lithium niobite (LiNbO2) in #194 by HSE => calculated widest band gap in the vicinity of the Fermi level 2.419 eV, calculated gap between the highest occupied and lowest unoccupied levels 2.419 eV
CaTlTeI in R3m by r²SCAN => directionally averaged hole effective mass (harmonic mean) 0.472 m_0
Zn5Cu4Ba2 in #12 by OFR2 (remark: doubtful: it includes the strain energy of another functional's geometry) => E_f -0.09 eV atom⁻¹
(11-20) CdMg4Te5 surface in #160, t_film = 4.6 Å by GGA-PBEsol => calculated band-gap energy 2.64 eV
VSe2H in #160 by HSE06+BSE => median optical transition energy 3.423 eV
(100) Ga2ZnMn5 surface in #139, t_film = 5.6 Å by r²SCAN (remark: doubtful) => electron work function 4.14 eV
Ag3Cu2Al3 in R3m, (11-20) surface, 4.2 Å film by GGA-PBEsol => specific surface energy 1.24 J/m²
CrLaF6 in #225 by HSE12s => calculated band-gap energy 7.18 eV
SnNi2Sb in #59 by GGA-PBEsol => bulk modulus B 132 GPa
(11-20) CuYP surface in #187, t_film = 7.8 Å by HISS => electron work function 3.83 eV
ZnYMgCa, (110)-cut slab, thickness ≈ 10 Å, Sc substituted for the outermost Ca by vdW-DF3-opt1 => electron work function 3.48 eV
AuNbTa in #129 by HSE => density of electronic states g(E) within roughly 0.4 eV on either side of the Fermi level 0.534 states/eV per atom, mixing energy relative to Nb2Au and Ta2Au in the P4/nmm structure -5.732 meV per atom
(100) Pb2Lu surface in #139, t_film = 7.7 Å by MS0 => density of electronic states g(E) within roughly 0.2 eV on either side of the Fermi level 1.020 states/eV per atom
Ir4Ru5 in I4/mmm by GGA-PBEsol => E_f -0.01 eV atom⁻¹
Zr3Hf2BN4 in #12 by GGA-PBEsol => atomic volume 12.1 Å³/atom
Al2GaBAs4 in #160, neutral aluminum vacancy (V_Al) (site 1 of 2), 32-atom supercell by r²SCAN (remark: doubtful: the moment doesn't fit the electron count, so bands are partly filled on this k-mesh) => cell spin magnetic moment 1.212 Bohr magnetons, maximum site-projected spin moment 0.371 Bohr magnetons
(110) Y2TeSe surface in #99, t_film = 8.7 Å by r²SCAN => electron work function 2.75 eV
(010) Mo4V surface in #12, t_film = 8.7 Å by rMS-RPBEl (remark: doubtful: it includes the strain energy of another functional's geometry) => specific surface energy 3.00 J/m²
(100) Ga3CuIr4 surface in #139, t_film = 6.4 Å by HSE => density of electronic states g(E) within roughly 0.2 eV on either side of the Fermi level 0.325 states/eV per atom
MnRaTeO6 in #149, neutral radium interstitial (Ra_i), 27-atom simulation cell, with respect to the elemental phases by HSE (remark: doubtful: it includes the strain energy of another functional's geometry) => formation enthalpy 1.43 eV
Cu3Pt2 in #12 by HSEsol => density of electronic states g(E) within roughly 0.4 eV on either side of the Fermi level 0.339 states/eV per atom
Pd5V in #65 by GGA-PBEsol => density of electronic states g(E) within roughly 0.4 eV on either side of the Fermi level 1.070 states/eV per atom, near-EF spin polarization 18.49 %, maximum site-projected spin moment 0.522 Bohr magnetons
(100) Zn2Ag3Mg3 surface in #71, t_film = 8.3 Å by GGA-PBEsol => electron work function 3.74 eV
K3SiTe3 in #12, boron-on-silicon substitution (B_Si), sublattice concentration 1/4 by r2SCAN+D4 => cell spin magnetic moment 1 Bohr magnetons, maximum site-projected spin moment 0.175 Bohr magnetons
PtSnS2Se2 in #12, ultrathin sheet, 1-layer-thick film by HSE06+D3 (remark: doubtful) => valence band maximum below the vacuum level 6.18 eV
CsInVCl6 in P312, neutral V interstitial, 27-atom cell by PBEsol+SOC (remark: not the ground state) => cell spin magnetic moment 8.074 Bohr magnetons, maximum site-projected spin moment 2.298 Bohr magnetons, max. abs. orbital moment on a single atom 0.060 Bohr magnetons
AgPd2Zr in #123 by SevenNet-0 (machine-learned potential) => atomic volume 17.7 Å³/atom
tantalum disulfide (TaS2) in #166, bismuth-on-sulfur substitution (Bi_S) (site 1 of 2), sublattice concentration 1/16 by rVV10 => substitutional energy 2.47 eV
AlLa2Si in #26, neutral aluminum vacancy (V_Al), 32-atom supercell by r²SCAN => density of electronic states g(E) within roughly 0.4 eV on either side of the Fermi level 0.879 states/eV per atom
GaZnIr2 in #225, tin-on-gallium substitution (Sn_Ga), sublattice concentration 1/8 by PET-OMat-S (machine-learned potential) => substitutional energy 0.68 eV
AlBNP in #160, neutral phosphorus vacancy (V_P), 64-atom simulation cell, with respect to the elemental phases by r2SCAN+D3(BJ) => formation enthalpy 5.09 eV
(001) monoclinic aluminum niobate surface in #12, t_film = 6.2 Å by r²SCAN => mean NN distance 1.859 Å, film thickness (nucleus to nucleus) 4.600 Å, minimum atomic pair distance r_min 1.787 Å